Calculated properties

Q: What does r²SCAN + Kubo-Greenwood on PBEsol geometries give for randomly placed Ta atoms on Ti sites in TiSi2 (titanium disilicide) (space group Fddd) (concentration 19% on the titanium sublattice, 6.2 per 100 sites overall, frozen ions, orientationally averaged) (remark: the extrapolation to zero broadening is over 20% unsure; may be somewhat high, as the method gives the perfect crystal a resistivity too)?
A: The residual electrical resistivity is 7.5 μΩ-cm and the ratio of residual resistivity ρ0 to defect content is 1.2 μΩ cm per % of sites.

Task: estimate the PBEsol + Kubo-Greenwood result for antisite disorder in Al2La (space group Fd-3m) (long-range order parameter 0.01, where 1 is ordered and 0 random, atoms at rest, averaged over directions) (remark: not checked against measurements; the lattice partly rebuilt itself on relaxing; a cell changed shape, which a film might not allow; not fully relaxed).
Answer: residual electrical resistivity 151 μΩ-cm